* R-3m KBiS2(11-20) on R-3m KLaTe2(10-11): r2SCAN+rVV10 with HSE06 band edges (remark: this method missed its lab check) conduction band offset (film relative to the substrate) -1.30 eV